Computed values

We ran HSE06@PBE on an isolated sheet of ordered WS0.5Se1.5 [C2/m] (1L) and found that its calculated smallest direct gap is 2.175 eV.

When TaNb2VO8 [C222] is calculated with PBE, the net magnetic moment is 0.18 μB per atom.

We ran PET-OMat-S (machine-learned potential) on TiTaO4 [Cmmm] and found that its volume is 11.5 Å³ per atom.

When B19 IrMo [Pmma] is calculated with PBEsol, the density of states within about 0.2 eV of the Fermi level is 0.674 states/eV per atom and the mean Fermi velocity is 5.732 10⁵ m/s.

When the (001) surface plane of monoclinic silver(I) carbonate (slab thickness = 9.8 Å) is calculated with SevenNet-0 (machine-learned potential), the surface energy is 0.25 J/m².

When the (10-10) surface of CsCaBr3 [P63/mmc] (6.7 Å film) is calculated with LDA, the ionization potential is 6.40 eV.

We ran MS2 on Pd3Pt3SiGe2 [P-6] (remark: doubtful: it includes the strain energy of another functional's geometry) and found that its formation energy is -0.58 eV per atom.

We ran LDA on As substituting for Te (next to 3 W) in WTiTe4 [P-6m2] (1 in 16) and found that its density of states within about 0.4 eV of the Fermi level is 0.571 states/eV per atom.